Task: estimate the DFT (r2SCAN) result for Ir₂PtCoSi₄ (Pm, #6).
Answer: DOS near EF (about ±0.2 eV) 0.240 states/eV per atom

Task: estimate the AM05 result for ordered CdTe₀.₇₅S₀.₂₅ (Cm, #8) (remark: doubtful: it includes the strain energy of another functional's geometry).
Answer: formation energy -0.42 eV/atom

Task: estimate the SCAN result for ordered In₀.₆₂₅Ga₀.₃₇₅Se (C2, #5).
Answer: computed E_gap 0.67 eV

Task: estimate the DFT (PBE) result for Si2CGe (R3m) (-0.75% uniaxial strain along [11-20]).
Answer: V/N 15.3 Å³/atom

Q: What does MACE-MPA-0 (machine-learned potential) give for Fe3Cu5 (P4mm)?
A: The V/N is 12.0 Å³/atom.

Q: What does DFT-LDA give for alpha-GeTe (R3m) (+1.6% biaxial strain in the (11-20) plane)?
A: The lowest optical phonon frequency at Γ (imaginary shown as negative) is 86.41 cm^-1.

Q: What does DFT (PBE) give for KLiH₂O₂ (Amm2, #38) (under an applied pressure of 6 GPa)?
A: The effective mass of electrons is 0.58 m₀.

Q: What does DFT (r2SCAN) give for ilmenite CoSnO₃ (constrained to the MnSnO₃ lattice)?
A: The largest on-site spin moment is 2.705 μB.

Q: What does DFT (PBE) give for CuAu-I ordered In₀.₅Ga₀.₅As (P-4m2, #115) (under uniaxial strain of +3% in the [110] direction, other dimensions fixed)?
A: The computed E_gap is 0.00 eV.
When In0.5Ga0.5As (alloy) is measured, the band gap is 0.8 eV (polycrystal, 100 K, direct, n = 5e16 to 2.5e18 cm-3, photoconductivity).

Task: estimate the HSEsol result for Al₂PBi (P3m1, #156) (+2.4% (11-20) biaxial strain, out-of-plane dimension fixed) (remark: doubtful: the step to a band edge, which was taken from another method's bands, may not hold here).
Answer: computed E_gap 0.00 eV

Q: What does rev-vdW-DF2 give for 2H-WSSe (P63mc) (remark: doubtful: it includes the strain energy of another functional's geometry)?
A: The formation energy is -0.75 eV/atom.

Task: estimate the PBE+D3(BJ) result for Pd₃Y₂AlI₂ (I-4m2, #119).
Answer: DOS near EF (about ±0.2 eV) 0.404 states/eV per atom